crystal & symmetry & case & theory & work function [eV] \\
\hline
Co$_2$PtNi$_2$ & R3m, No. 160 & (11$\bar{2}$0) surface plane, 5.1 Å slab & r2SCAN & 4.60 \\